DFT results

* hexagonal GaN, Mg–vacancy complex (Mg$_{\mathrm{Ga}}$–v$_{\mathrm{N}}$), charge +1, spin 1/2, about Cs symmetry, nucleus: Ga with 4 N at 1.93 to 2.00 Å, 5.29 Å from the atom with the most spin, mean of 2 alike: DD-PBE0 on HSE06 geometries (remark: this charge is never the stable one) ⁶⁹Ga quadrupole coupling constant 16.6 MHz, integrated spin magnetization in the atom's Voronoi volume 0.003 electrons